| compound | case | functional | remark | result |
|---|---|---|---|---|
| •C≡Si3 defect near the interface of SiO2 on polar-face 4H-SiC in model 2 | 0.8 Å into the 4H-SiC from interface 2, the C face, (000-1), of 4H-SiC against SiO2, total charge 0, reaction: C• + H2 → C-H + H | HISS + transition-state theory with a kT/h prefactor | one path at one site in one model; the same calculation in HSE06 missed its lab check | log₁₀ of the forward reaction rate (s⁻¹) including zero-point energy at 125 °C 7.8; log₁₀ of the forward reaction rate (s⁻¹) including zero-point energy at 400 °C 10.1; log10 of the ZPE-corrected reverse rate constant in s⁻¹ at 125 °C 7.1; log10 of the ZPE-corrected reverse rate constant in s⁻¹ at 400 °C 9.7 |
| SiO2 on Si0.75Ge0.25(001) pseudomorphic to Si | Si dangling bond (backed by two Si and one Ge, a model of the Pb1 centre) near the interface, 1.0 Å into the Si0.75Ge0.25 from interface 1, total charge 0, reaction: Si-H + HF → Si-F + H2 | r²SCAN+rVV10 + transition-state theory with a kT/h prefactor | one path at one site in one model; the reactants have a lower arrangement; not checked against measurements | log₁₀ of the forward reaction rate (s⁻¹) including zero-point energy at 125 °C -4.9; log₁₀ of the forward reaction rate (s⁻¹) including zero-point energy at 400 °C 2.6 |